compound & case & theory & remark & result \\
\hline
the gas-phase reaction Zr(OMe)4(OMe2) → Zr(OMe)4 + Me2O & - & r²SCAN-D4//PBE0-D3(BJ) & not checked against measurements & bond dissociation enthalpy, ΔH_298 44.0 kJ mol⁻¹ \\
gas-phase reaction W(CO)5(thf) → W(CO)4(thf) + CO & thf: tetrahydrofuran & CCSD(T)//PBE0-D3(BJ) & - & bond dissociation enthalpy, ΔH_298 146.9 kJ mol⁻¹ \\
gas-phase reaction TiCp2Me2 → TiCpMe2 + Cp & - & r²SCAN-D4//PBE0-D3(BJ) & not checked against measurements & bond dissociation enthalpy, ΔH_298 320.8 kJ mol⁻¹ \\
the gas-phase reaction AuMe(CO) → AuMe + CO & - & ωB97M-V//PBE0-D3(BJ) & this method missed its lab check & bond dissociation enthalpy, ΔH_298 134.8 kJ mol⁻¹; Gibbs energy change on reaction at 298 K and 1 bar 92 kJ mol⁻¹; Gibbs energy change on reaction at 500 K and 1 bar 61 kJ mol⁻¹; Gibbs energy change on reaction at 700 K and 1 bar 32 kJ mol⁻¹ \\
gas-phase reaction Zr(NMe2)(OMe)3 → Zr(NMe2)(OMe)2 + OMe & - & PBE0-D3(BJ) & not checked against measurements & bond dissociation enthalpy, ΔH_298 445.2 kJ mol⁻¹; entropy of reaction at 298 K and 1 bar 164 J/(mol K) \\
gas-phase reaction SnH2Et2 → SnHEt2 + H & - & ωB97M(2)//PBE0-D3(BJ) & - & bond dissociation enthalpy, ΔH_298 319.6 kJ mol⁻¹ \\
gas-phase reaction GeCl3I → GeCl2I + Cl & - & CCSD(T)//PBE0-D3(BJ) & - & bond dissociation enthalpy, ΔH_298 359.0 kJ mol⁻¹ \\
gas-phase reaction CuCl(PF3) → CuCl + PF3 & - & r²SCAN-D4//PBE0-D3(BJ) & this method missed its lab check & bond dissociation enthalpy, ΔH_298 191.3 kJ mol⁻¹ \\
gas-phase reaction Ti(SiCl3)Cl3 → TiCl3 + SiCl3 & - & PBE0-D3(BJ) & not checked against measurements & bond dissociation enthalpy, ΔH_298 161.9 kJ mol⁻¹; entropy of reaction at 298 K and 1 bar 182 J/(mol K) \\
gas-phase reaction Ti(allyl)Cl3 → TiCl3 + allyl & - & ωB97M(2)//PBE0-D3(BJ) & not checked against measurements & bond dissociation enthalpy, ΔH_298 187.5 kJ mol⁻¹ \\
gas-phase reaction Cu(hfac)2(NMe3) → Cu(hfac)2 + NMe3 & hfac: hexafluoroacetylacetonato & PBE0-D3(BJ) & this method missed its lab check & bond dissociation enthalpy, ΔH_298 71.3 kJ mol⁻¹; entropy of reaction at 298 K and 1 bar 161 J/(mol K) \\
gas-phase reaction GaBr3(thf) → GaBr3 + THF & thf: tetrahydrofuran & r²SCAN-D4//PBE0-D3(BJ) & this method missed its lab check & bond dissociation enthalpy, ΔH_298 105.9 kJ mol⁻¹ \\